[PET-MAD-S 1.6 (machine-learned potential)] BeZnS2 [P-4m2]: BeS–ZnS mixing energy (F-43m endmembers as reference) = 17.83 meV atom⁻¹